Task: estimate the r²SCAN result for Y4PTeS2 (#10).
Answer: N(E_F) 0.36 per eV per atom